Computed values

w-aluminum nitride, P_Al defect, zero net charge; r2SCAN; on-site spring constant k_min of phosphorus in the most compliant direction 18.1 eV/Å²; on-site IFC of P (intermediate axis) 18.1 eV/Å²; on-site spring constant k_max of phosphorus in the direction of greatest stiffness 26.0 eV/Å²
magnesium oxide [Fm-3m], P_i defect, charge state +3; PBEsol; on-site spring constant k_min of phosphorus in the most compliant direction 34.4 eV/Å²; on-site IFC of P (intermediate axis) 34.4 eV/Å²; on-site spring constant k_max of phosphorus in the direction of greatest stiffness 46.7 eV/Å²
ZnInGaO4 [R3m], P on In's site, ordered model, charge +2; r2SCAN; on-site spring constant k_min of phosphorus in the most compliant direction 21.4 eV/Å²; on-site IFC of P (intermediate axis) 25.0 eV/Å²; on-site spring constant k_max of phosphorus in the direction of greatest stiffness 25.0 eV/Å²